Cu substituting for Mo at the (211) twin boundary in C11b MoSi2, substituting for Mo 1.6 Å from the boundary plane, one solute atom per 0.85 nm² by r2SCAN (remark: not checked against measurements) -> E_seg relative to a substitutional site in bulk MoSi₂ (negative if bound) -1.05 eV